First-principles data

Q: What does optB88-vdW//rev-vdW-DF2 give for the bond-breaking step that turns adsorbed CH₂CHC into adsorbed CHCHC plus hydrogen adatom on Si/Ti-terminated Ti₅Si₃(0001) (remark: the same calculation in rev-vdW-DF2 missed its lab check; the program warned about an electronic state)?
A: The activation barrier from the adsorbed reactant is 0.83 eV.

Q: What does optB88-vdW//rev-vdW-DF2 give for the reaction AlH(N(CH3)3)* → AlH* + N(CH3)3* on Al-terminated D023-ZrAl3(110) (remark: the same calculation in rev-vdW-DF2 missed its lab check)?
A: The activation barrier from the adsorbed reactant is 0.62 eV.

Task: estimate the r²SCAN+rVV10//rev-vdW-DF2 result for the reaction Cu(hfac)(cod)* → Cu(cyclo[CCH2CH2CHCHCH2CH2CH])(hfac)* + H* on Al-terminated θ-CuAl2(001) (cod: 1,5-cyclooctadiene, hfac: hexafluoroacetylacetonate) (remark: the same calculation in rev-vdW-DF2 missed its lab check; a bond is so stretched that an adsorbate may be little more than its pieces; a lower path, on which other bonds change too, may exist; it probably has a faster way to split).
Answer: activation barrier from the adsorbed reactant 1.46 eV

Task: estimate the RPBE//rev-vdW-DF2 result for the elementary step CH₃C(C)CH₂* + * → CH₃C(C)CH* + H* on Mo₅Si₃(110) with Si termination.
Answer: activation barrier from the adsorbed reactant 1.18 eV

Q: What does optB88-vdW//rev-vdW-DF2 give for the reaction H₂* → 2 H* on Ir(211) precovered with 2.2 MeCp per nm² (lateral cell area: 1.82 nm²) (remark: the same calculation in rev-vdW-DF2 missed its lab check on clean surfaces' barriers; it may split as it lands; the barrier may be too high, as the path starts above the reactants' lowest state; the saddle is mainly another motion than the bond's breaking)?
A: The activation barrier from the adsorbed reactant is 0.41 eV.

Task: estimate the optB88-vdW//rev-vdW-DF2 result for the reaction Al(Me-amd)Cl2* → Al(Me-amd)Cl* + Cl* on Al-terminated NiAl(100) (Me-amd: N,N'-dimethylacetamidinate) (remark: the same calculation in rev-vdW-DF2 missed its lab check).
Answer: activation barrier from the adsorbed reactant 0.48 eV and energy of the transition state relative to the gas-phase reactant -3.15 eV

Q: What does r²SCAN+rVV10//rev-vdW-DF2 give for the reaction AlCpCl2* → AlCl2* + (Cp)* on Al/Cu-terminated η2-CuAl(001) (axes b < c < a) (remark: the same calculation in rev-vdW-DF2 missed its lab check)?
A: The activation barrier from the adsorbed reactant is 0.83 eV and the energy of the transition state relative to the gas-phase reactant is -1.45 eV.

Q: What does r²SCAN+rVV10//rev-vdW-DF2 give for the reaction Al(iPr-amd)(CH₃)* → Al(CH₃)* + iPr-amd* on Al-terminated Ni₂Al₃(101̄1) (iPr-amd: N,N'-diisopropylacetamidinate) (remark: the same calculation in rev-vdW-DF2 missed its lab check; DFT didn't follow the whole path)?
A: The activation barrier from the adsorbed reactant is 1.48 eV.